Computed values

H-Si(100) surface (2×1, 1 H on each dimer atom), etch step (*Si)SiBr3 + Br2(g) → *SiBr + SiBr4(g) (Br2 breaking the last Si-Si back bond; once the site has reacted with 2 HBr), simulation cell of 1.18 nm² by rev-vdW-DF2//r2SCAN+rVV10 (remark: not checked against measurements; may include the relief of strain in an etched pit) => reaction energy (from the separated reactants to the separated products) -2.17 eV